First-principles data

crystal	symmetry	case	theory	result	lab value
BaBeAs₂	#139	-	r²SCAN+rVV10, for the best-conducting or the mean polarisation	lowest plasmon energy for the most conductive or the average polarisation 12.94 eV	-
NbS₂Cl₂	#12	-	vdW-DF-cx	volumetric mass density 3.52 g cm⁻³; formation energy with respect to competing phases -39 meV per atom	density 3.45 g/cm³ (monoclinic, X-ray density)
Ge2AsSeCl3	Pm	-	r2SCAN meta-GGA	E_form -0.65 eV/atom	-
TiMoTc₂	#225	-	anisotropic Eliashberg theory in PBEsol	Tc (aniso. Eliashberg) 0.0 K	-
ZrGa2	Imma	-	r2SCAN meta-GGA	resistivity ρ at 300 K 20.1 uOhm cm	-
BaBiAuO₂	#63	-	HSE06 hybrid DFT	calculated bandgap 2.17 eV	-
ScRh₂Tl	#225	-	r2SCAN meta-GGA	300 K resistivity of 8-nm-wide square nanowires calculated with the r²SCAN functional 57.7 uOhm cm	-
KNb₃O₇	#47	wavelength: 633, thickness: 200	DFT (PBEsol)	polarised reflectance contrast ΔR at 633 nm 72 points	-